H interstitial at the coincidence-site interface between NiSi2(111) (Si-terminated) and TiN(111) (N-terminated), interfacial solute density of one atom per 0.88 nm², 7:12 surface cells in coincidence at 10.9°, TiN side strained by -2.8% and -2.8% / RPBE (remark: not checked against measurements; an idealized interface, with no sites tried inside the TiN) / segregation energy of the most favorable segregation site, with respect to an interstitial site in bulk NiSi2 (negative for binding) -1.62 eV